ωB97X-D3(BJ) run on the reactant complex of the gas-phase protolysis MgCp2 + CH3OH → Mg(CH3O)Cp + CpH, singlet finished: distance between the Mg and C atoms whose bond is broken in the reaction = 2.30 Å, Mayer bond order of the Mg–C bond broken in the reaction = 0.99, distance between the H and O atoms whose bond is broken in the reaction = 0.99 Å, Mayer bond order of the H–O bond broken in the reaction = 0.84, separation of the magnesium and oxygen atoms between which the reaction forms a bond = 2.03 Å, Mayer bond order (MBO) of the Mg–O bond created during the reaction = 0.35